Computed values

## orthorhombic O7SbY3 [Cmcm], Bi_Sb defect, 1 in 4
MACE-MPA-0 (machine-learned potential) results
substitutional energy: 2.6 eV

## orthorhombic lead sesquioxide [Pnma]
mBEEF results
remark: doubtful: it includes the strain energy of another functional's geometry
enthalpy of formation: -1.0 eV per atom
measured: Pb2O3 (P21/c): formation enthalpy = -491.7 kJ/mol (298 K)

## rhombohedral AlGa5N4P2 [R3], Fe_Ga defect (next to 4 N), 1 in 10
r2SCAN results
cell spin magnetic moment: 5 μB
largest local magnetic moment (spin contribution): 3.874 μB

## monoclinic AlIn2P3 [P21], Vac_P× defect (next to 3 Al and 1 In), 24-atom cell
LDA results
remark: doubtful
cell spin magnetic moment: 0.000 μB
largest local magnetic moment (spin contribution): 0.000 μB